Computed values

MEAM (force field) run on Ni4Co (space group I4/m) finished: shear modulus (Hill average) = 92.54 GPa, Young's modulus (Hill average) = 239.6 GPa, elastic constant C11 = 296.9 GPa, elastic constant C12 = 131.6 GPa, elastic constant C13 = 155.0 GPa, elastic constant C33 = 269.9 GPa
r2SCAN+D3(BJ) run on carbon dioxide (space group P4_2/mnm) finished: shear modulus (Hill average) = 4.69 GPa, Young's modulus (Hill average) = 12.03 GPa, elastic constant C11 = 10.61 GPa, elastic constant C12 = 7.76 GPa, elastic constant C13 = 8.22 GPa; vs measured: CO2 (solid, Pa-3): Young's modulus 13.12 GPa (80 K)
MACE-MPA-0 (machine-learned potential) run on Ag5CrP (space group P4/mmm) (remark: not the ground state) finished: shear modulus (Hill average) = 25.79 GPa, Young's modulus (Hill average) = 69.53 GPa, elastic constant C11 = 103.6 GPa, elastic constant C12 = 55.81 GPa, elastic constant C13 = 65.84 GPa, elastic constant C33 = 107.0 GPa
PET-OMAD-S (machine-learned potential) run on In2ZnY (space group P4/nmm) finished: shear modulus (Hill average) = 26.50 GPa, Young's modulus (Hill average) = 69.04 GPa, elastic constant C11 = 108.1 GPa, elastic constant C12 = 50.87 GPa, elastic constant C13 = 33.58 GPa, elastic constant C33 = 82.78 GPa
PET-OMat-S (machine-learned potential) run on Co2NbB4 (space group Immm), in the CrCo2B4 lattice finished: shear modulus (Hill average) = 231.2 GPa, Young's modulus (Hill average) = 592.2 GPa, Poisson's ratio (Hill average) = 0.281, longitudinal speed of sound in a polycrystal = 9.826 km/s, transverse speed of sound in a polycrystal = 5.424 km/s, elastic Debye temperature = 912.5 K
PET-MAD-S 1.6 (machine-learned potential) run on ilmenite-type magnesium metastannate (space group R-3) finished: shear modulus (Hill average) = 86.79 GPa, Young's modulus (Hill average) = 220.2 GPa, elastic constant C11 = 307.1 GPa, elastic constant C12 = 128.2 GPa, elastic constant C13 = 80.86 GPa, elastic constant C33 = 252.1 GPa
PET-MAD-S 1.6 (machine-learned potential) run on Ru8Nb (space group I4/mmm) finished: shear modulus (Hill average) = 109.5 GPa, Young's modulus (Hill average) = 286.2 GPa, elastic constant C11 = 424.0 GPa, elastic constant C12 = 120.3 GPa, elastic constant C13 = 201.2 GPa, elastic constant C33 = 335.0 GPa
MACE-MPA-0 (machine-learned potential) run on RuLaCs2O6 (space group Fm-3m) finished: shear modulus (Hill average) = 36.73 GPa, Young's modulus (Hill average) = 96.98 GPa, elastic constant C11 = 145.7 GPa, elastic constant C12 = 61.93 GPa, elastic constant C44 = 33.66 GPa, Poisson's ratio (Hill average) = 0.320
MACE-MPA-0 (machine-learned potential) run on GaAgAu4 (space group Cmmm), in the Au4CuGa lattice finished: shear modulus (Hill average) = 18.73 GPa, Young's modulus (Hill average) = 54.11 GPa, Poisson's ratio (Hill average) = 0.445, longitudinal speed of sound in a polycrystal = 3.429 km/s, transverse speed of sound in a polycrystal = 1.082 km/s, elastic Debye temperature = 143.5 K
MACE-MPA-0 (machine-learned potential) run on AlNi5 (space group Pmmn) finished: shear modulus (Hill average) = 74.29 GPa, Young's modulus (Hill average) = 195.9 GPa, Poisson's ratio (Hill average) = 0.319, longitudinal speed of sound in a polycrystal = 5.930 km/s, transverse speed of sound in a polycrystal = 3.059 km/s, elastic Debye temperature = 456.2 K
PET-OMat-S (machine-learned potential) run on Pt5Co (space group C2/m) finished: shear modulus (Hill average) = 71.86 GPa, Young's modulus (Hill average) = 194.6 GPa, Poisson's ratio (Hill average) = 0.354, longitudinal speed of sound in a polycrystal = 4.078 km/s, transverse speed of sound in a polycrystal = 1.940 km/s, elastic Debye temperature = 263.5 K
MACE-MPA-0 (machine-learned potential) run on Sn3Ga (space group Pm-3m) finished: shear modulus (Hill average) = 8.34 GPa, Young's modulus (Hill average) = 23.82 GPa, elastic constant C11 = 58.66 GPa, elastic constant C12 = 53.04 GPa, elastic constant C44 = 16.61 GPa, Poisson's ratio (Hill average) = 0.428
PET-OMat-S (machine-learned potential) run on FePd4Ni4 (space group I4/mmm) finished: shear modulus (Hill average) = 64.73 GPa, Young's modulus (Hill average) = 167.8 GPa, elastic constant C11 = 223.0 GPa, elastic constant C12 = 60.31 GPa, elastic constant C13 = 120.1 GPa, elastic constant C33 = 194.9 GPa
EAM (force field) run on Pd2PtCu5 (space group Cmmm) finished: shear modulus (Hill average) = 39.75 GPa, Young's modulus (Hill average) = 107.8 GPa, Poisson's ratio (Hill average) = 0.356, longitudinal speed of sound in a polycrystal = 3.877 km/s, transverse speed of sound in a polycrystal = 1.835 km/s, elastic Debye temperature = 263.1 K
PET-MAD-S 1.6 (machine-learned potential) run on Nb4Ru5Pt (space group C2/m) finished: shear modulus (Hill average) = 99.12 GPa, Young's modulus (Hill average) = 258.1 GPa, Poisson's ratio (Hill average) = 0.302, longitudinal speed of sound in a polycrystal = 5.525 km/s, transverse speed of sound in a polycrystal = 2.943 km/s, elastic Debye temperature = 392.1 K
PET-MAD-S 1.6+D3(BJ) (machine-learned potential) run on TiNAt (space group Pmmn) finished: shear modulus (Hill average) = 30.81 GPa, Young's modulus (Hill average) = 76.79 GPa, Poisson's ratio (Hill average) = 0.246
SevenNet-l3i5 (machine-learned potential) run on LuIn3 (space group Pm-3m), on the lattice of NpIn3 finished: shear modulus (Hill average) = 9.80 GPa, Young's modulus (Hill average) = 27.48 GPa, elastic constant C11 = 57.05 GPa, elastic constant C12 = 41.39 GPa, elastic constant C44 = 11.39 GPa, Poisson's ratio (Hill average) = 0.402
BEEF-vdW run on SnHfZrSe6 (space group P3m1) finished: shear modulus (Hill average) = 13.46 GPa, Young's modulus (Hill average) = 33.20 GPa, elastic constant C11 = 95.23 GPa, elastic constant C12 = 19.69 GPa, elastic constant C13 = 3.69 GPa
PET-OMat-S (machine-learned potential) run on AuPt4Mn5 (space group P4/mmm) (remark: not the ground state) finished: shear modulus (Hill average) = 57.60 GPa, Young's modulus (Hill average) = 151.7 GPa, elastic constant C11 = 210.5 GPa, elastic constant C12 = 64.01 GPa, elastic constant C13 = 128.7 GPa, elastic constant C33 = 194.7 GPa
PET-MAD-S 1.6 (machine-learned potential) run on LaAuZn2Si (space group Imm2) finished: shear modulus (Hill average) = 40.50 GPa, Young's modulus (Hill average) = 105.5 GPa, Poisson's ratio (Hill average) = 0.302, longitudinal speed of sound in a polycrystal = 4.077 km/s, transverse speed of sound in a polycrystal = 2.171 km/s, elastic Debye temperature = 270.1 K
PET-OMat-S (machine-learned potential) run on IrPt5Ge3 (space group Amm2) finished: shear modulus (Hill average) = 20.45 GPa, Young's modulus (Hill average) = 59.02 GPa, Poisson's ratio (Hill average) = 0.443, longitudinal speed of sound in a polycrystal = 3.512 km/s, transverse speed of sound in a polycrystal = 1.125 km/s, elastic Debye temperature = 151.9 K
r2SCAN+rVV10 run on digallium tetrabromide (space group C2/m) finished: shear modulus (Hill average) = 8.96 GPa, Young's modulus (Hill average) = 22.56 GPa, energy relative to the Cm structure = -46.51 meV/atom, Poisson's ratio (Hill average) = 0.258
PET-MAD-S 1.6 (machine-learned potential) run on CuPd2Pt (space group P4/mmm) finished: shear modulus (Hill average) = 61.60 GPa, Young's modulus (Hill average) = 166.7 GPa, elastic constant C11 = 240.0 GPa, elastic constant C12 = 159.4 GPa, elastic constant C13 = 165.6 GPa, elastic constant C33 = 240.8 GPa
PET-OMat-S (machine-learned potential) run on Mo8Al (space group I4/mmm) finished: shear modulus (Hill average) = 98.29 GPa, Young's modulus (Hill average) = 257.9 GPa, elastic constant C11 = 365.2 GPa, elastic constant C12 = 161.6 GPa, elastic constant C13 = 151.9 GPa, elastic constant C33 = 394.9 GPa